| Crystal | System | Functional | Remark | Harmonic vibrational frequency (intensity-weighted average) [cm-1] | Harmonic frequency of the deuterated isotopologue (D replacing H) [cm-1] |
|---|---|---|---|---|---|
| amorphous SiO2 with 4.1 OH per nm² | band of the symmetric N-C stretch of CH3 bonded to N (mixed with the rock of CH3 bonded to N; 2 modes per cell) at the reacting site before the step O-H* + O-Hf(C5H5)(NMe2)2* → (O)2Hf(C5H5)(NMe2)* + HNMe2 (earlier: HfCp(NMe2)3 binds at O-H and loses NMe2 as HNMe2), 1.5 nm² cell | r²SCAN+rVV10 | such values missed their lab check in r2SCAN+rVV10; one small patch, and a learned potential made the glass | 943 | 821 |